According to optB88-vdW//rev-vdW-DF2, the reaction IrF6(g) + 2 NH3(g) → Ir(s) + N2(g) + 6 HF(g) (remark: this method missed its lab check, putting depositions too far uphill) has a reaction energy without zero-point or thermal corrections of -4.04 eV, a Gibbs reaction energy at 200 °C, all gases at 1 bar each of -6.95 eV, a Gibbs reaction energy at 300 °C, all gases at 1 bar each of -7.51 eV and a Gibbs reaction energy at 400 °C, all gases at 1 bar each of -8.07 eV.
At the LAK on r2SCAN geometries level, a Ga atom (bonded to 4 O; 3.53 Å from the defect) at interstitial H (charge -1; as H on metal; nearest metals Ga at 1.5 Å, Zn at 2.6 Å, Ga at 3.0 Å, Ga at 3.0 Å and Ga at 3.1 Å) in amorphous 1:3:2 indium-gallium-zinc oxide (remark: such values missed their lab check; a learned potential made the glass; usually not the lowest form at this charge) shows a C_Q(⁷¹Ga) of -10.8 MHz.
According to CCSD(T)//ωB97X-D3(BJ), the gas-phase DEA reaction e⁻ + BeI → Be + I⁻ (remark: not checked against measurements) has a thermochemical reaction threshold ΔE(0 K) of -0.77 eV.
At the r2SCAN-D4//ωB97X-D3(BJ) level, Cl atom loss from gaseous GeHFCl to form GeHF (remark: not checked against measurements) shows a bond dissociation energy at 0 K of 2.81 eV.
At the DFT-HSE06 level, P on Si's site next to interstitial C in 4H-SiC (P63mc) (4H polytype, charge 0, spin 1/2, on the hexagonal site of Si, about Cs symmetry, nucleus: C with 1 P at 1.80 Å and 3 Si at 1.88 to 1.93 Å, 2.84 Å from the atom with the most spin, mean of 2 alike) shows a ¹³C isotropic hyperfine parameter a_iso of 32.2 MHz, an anisotropic ¹³C HFC A_aniso (A∥ = A_iso + 2A_aniso) of 2.95 MHz, a Voronoi atomic spin population ρ of 0.030 electrons, a spin-up minus spin-down s occupation in the atom's PAW sphere of 0.005 electrons and a p-orbital spin population in the atom's PAW sphere of 0.014 electrons.
At the ωB97M-V/SMD//B3LYP-D4 level, the first transition state in the aqueous cleavage of the Si-O bond of SiF2-O in the ring SiF2O(SiH2O)4 (a cluster model of SiO2) by water (helped by H3PO4) (3 further explicit waters, etchant at 1 mol/L, associative path; at this point: Si-O forms and H transfer) shows a WBI(Si–O_leaving) of 0.68, an intrinsic atomic orbital (IAO) charge on the Si center of 1.97 e, an IAO partial charge of the leaving oxygen atom of -1.02 e and a WBI(Si–O, forming) of 0.42.
At the rev-vdW-DF2 level, the reaction Ta(NH3)Cl3* → Ta(HCl)(NH2)Cl2* on N-terminated ε-TaN(10-11) shows a N-H separation at the saddle point for the dissociating bond of 1.47 Å, a r(Cl···H) of the newly forming bond in the transition structure of 1.47 Å, an absolute value of the transition-state imaginary frequency, frozen slab of 579 1/cm, a net Bader charge on the adsorbate in the activated complex of -0.12 e and a ZPE correction to Ea,fwd of -0.21 eV.
According to transition-state theory on rev-vdW-DF2//r2SCAN+rVV10, the etch step CH3Cl(g) → CH3 (on 1 Ni) + Cl (on 1 Ni) (CH3Cl breaking its C-Cl bond) on bare NiO(100) (1.38 nm² cell) (remark: not checked against measurements; a structure isn't fully relaxed; its electronic state is in doubt; no Hubbard U) has a common logarithm of the reaction frequency per free site in s⁻¹ at 25 °C, gas supplied at 1 Torr of -11.4, a common logarithm of the reaction frequency per free site in s⁻¹ at 250 °C, gas supplied at 1 Torr of -4.9, a common logarithm of the reaction frequency per free site in s⁻¹ at 600 °C, gas supplied at 1 Torr of -1.0, a base-10 logarithm of the forward rate constant in s⁻¹ at 25 °C, with the adsorbed state as the initial state of -8.6, a base-10 logarithm of the forward rate constant in s⁻¹ at 250 °C, with the adsorbed state as the initial state of 1.1 and a base-10 logarithm of the forward rate constant in s⁻¹ at 600 °C, with the adsorbed state as the initial state of 6.4.
According to ωB97M-V/SMD//B3LYP-D4 with no outer waters, the aqueous C3H4O3²⁻ ion (singlet; ligand, in any protonation state: L-lactate) has a most negative IAO atomic charge among the donor atoms of -1.06 e.
At the B2GP-PLYP-D3(BJ)//ωB97X-D3(BJ) level, gaseous GeF(NH2)3 (name: triaminofluorogermane) (remark: not checked against measurements) shows a vertical ionization potential of 10.30 eV and an adiabatic ionization energy of 9.12 eV.
At the DFT-HSE06 level, V_O + F near the interface of a-Al2O3 on bixbyite In2O3(001) (at a depth of 5.2 Å in amorphous Al2O3 from interface 1) (remark: one site in one model; a nearby site is lower; a lower state of another sort isn't counted; a lower structure may be missing; includes a wider rearrangement of the stack; not checked against measurements) shows a passivation reaction energy with respect to F2 molecules, with the Fermi level at midgap of bixbyite In2O3 (negative = exothermic) of -5.39 eV and a passivation reaction energy (negative if exothermic) from HF, releasing 1/2 H2 (Fermi level at mid-gap of bixbyite In2O3) of -2.49 eV.
According to DFT-r2SCAN, an O atom (neighbours Ga at 1.86 Å (which has 4 O), Ga at 2.06 Å (4 O), In at 2.18 Å (6 O), In at 2.33 Å (6 O); 2.35 Å from the defect) at an O vacancy (charge 0; the missing O was bonded to 1 In and 2 Ga; nearest metals Ga at 1.6 Å, In at 1.7 Å, Ga at 2.4 Å, Zn at 2.6 Å and In at 3.4 Å) in amorphous 3:1:1 indium-gallium-zinc oxide (remark: such values missed their lab check; a learned potential made the glass) has a ¹⁷O QCC (C_Q) of -2.15 MHz and an asymmetry parameter of the nuclear quadrupole interaction of 0.59.